Simulation summary

r²SCAN run on interstitial O in a stack of monoclinic HfO₂(010) between TiN(001) electrodes with 3.7 extra O per nm², distance to the outermost electrode plane 1.7 Å, interface 1, sheet density 9.4×10¹³ cm⁻² (remark: one site in one model; not checked against measurements) finished: formation energy at the electrode's Fermi level (against O2 molecules) = -2.32 eV
GGA-PBEsol run on interstitial O in a stack of monoclinic HfO2(010) between W(110) electrodes, 1.7 Å from the electrode's outer plane at interface 1, 9.4×10¹³ per cm² (remark: one site in one model; not checked against measurements) finished: formation energy at the electrode's Fermi level (against O2 molecules) = -4.88 eV
GGA-PBEsol run on carbon substituted for nitrogen in a stack of orthorhombic Hf₀.₅Zr₀.₅O₂ sandwiched between TiN(111) electrodes with 5.6 extra oxygen atoms per square nanometer, in the electrode, 1.1 Å from interface 1, coordinated by 6 Ti, 6.3×10¹³ cm⁻² (remark: one site in one model; not checked against measurements) finished: formation energy at the electrode's Fermi level (against graphite and N2 molecules) = 1.69 eV
HSE06 run on V_N in a TiN(001)/a-ZrO₂/TiN(001) stack with 5.2 extra O atoms per nm², electrode plane in contact with the oxide, interface 1, first shell of 5 Ti, defect coverage 8.6×10¹³ cm⁻² (remark: one site in one model; the defect moves or rebonds away from this site; includes another atom's leaving its site; includes a wider rearrangement of the stack; not checked against measurements) finished: formation energy at the electrode's Fermi level (against N2 molecules) = -1.32 eV
LAK run on N_O substitutional defect in the TaN(001)/m-HfO₂(001)/TaN(001) heterostructure, within the monoclinic HfO₂ layer, d = 8.9 Å from the electrode's outermost plane, interface 1, 3 Hf neighbours, 7.5×10¹³ cm^-2 (remark: one site in one model; not checked against measurements) finished: formation energy at the electrode's Fermi level (against N2 molecules and O2 molecules) = 2.91 eV
LAK run on TiN(001)/a-SiO₂/TiN(001) stack with 1.7 excess O nm⁻² and an interstitial H, 3.2 Å into the electrode, measured from interface 1, 8.6×10¹³/cm² (remark: one site in one model; not checked against measurements) finished: formation energy at the electrode's Fermi level (against H2 molecules) = 2.36 eV
GGA-PBEsol run on N_i in the Ru(0001)/a-SiO₂/Ru(0001) stack with 1.1 excess O per nm², distance to the outermost electrode plane 1.0 Å, interface 1, sheet density 10.5×10¹³ cm⁻² (remark: one site in one model; not checked against measurements) finished: formation energy at the electrode's Fermi level (against N2 molecules) = -1.58 eV
HSE06 run on N interstitial in a Mo(110)/monoclinic HfO₂(010)/Mo(110) stack, distance to the outermost electrode plane 1.4 Å, interface 1, sheet density 9.4×10¹³ cm⁻² (remark: one site in one model; not checked against measurements) finished: formation energy at the electrode's Fermi level (against N2 molecules) = -2.65 eV
HSE06 run on Al on Hf's site in a stack of amorphous HfO2 between Ti3AlC(001) electrodes, 9.1 Å from the electrode's outer plane at interface 2, in the amorphous HfO2, at a site bonded to 7 O, 7.2×10¹³ per cm² (remark: one site in one model; run without spin; a hybrid's energy for a metal is a doubtful reference; not checked against measurements) finished: formation energy at the electrode's Fermi level (against fcc Al and hcp Hf) = 0.83 eV
LAK run on a Ru vacancy in a stack of amorphous HfO2 between Ru(0001) electrodes, in the electrode's outer plane at interface 1, at a site bonded to 1 Hf + 9 Ru, 10.5×10¹³ per cm² (remark: one site in one model; not checked against measurements) finished: formation energy at the electrode's Fermi level (against hcp Ru) = 1.25 eV